Simulation summary

compound	symmetry	system	theory	remark	result
Cs2HfCl4Br2	C2/m	(110) facet, t_film = 12.7 Å	hybrid DFT (HSE06)	-	calculated E_g^dir 5.102 eV
HfTi4C2N3	R3m	niobium replacing titanium (Nb_Ti) (site 3 of 4), site fraction 1/16	HISS	-	DOS within ~0.4 eV of E_F 0.267 states/eV per atom
titanium rhodium silicide TiRh2Si	I4/mmm	-	rVV10	-	DOS within ~0.2 eV of E_F 0.510 states/eV per atom; average electron speed at the Fermi level 2.733 10⁵ m/s
manganese boride Mn2B	I4/mcm	cobalt replacing manganese (Co_Mn), site fraction 1/16	DFT (PBEsol)	-	lattice constant a 5.011 Å; unit-cell edge length c 4.063 Å; average of the 15 shortest interatomic distances from the doping site 2.445 Å; relative variation of the volume per atom 0.032 %
ordered In0.8Al0.2As0.2Sb0.8	Imm2	(010) facet, t_film = 9.0 Å	DFT (PBEsol)	-	EA 3.99 eV
intermetallic La2Pt3NiIn2	P3m1	neutral indium on the nickel site (In_Ni), 32 atoms per supercell, pure elements as reference	DFT (r2SCAN)	doubtful	E_f -0.22 eV
ReMoS₂Te₂	Imm2	neutral antisite S on the Re sublattice, periodic cell with 24 atoms	LAK	-	DOS within ~0.4 eV of E_F 0.339 states/eV per atom
Mg3BN3	P6_3/m	(0001) facet, t_film = 6.7 Å	PBEsol+D3(BJ)	-	ionisation energy 4.87 eV